Calculated properties

r2SCAN+rVV10 predicts that Ag2BeCl4 in I-42m has a formation enthalpy of -1.06 eV/atom.

r²SCAN predicts that LaPtGe2 in Cmcm has a formation enthalpy of -1.01 eV/atom.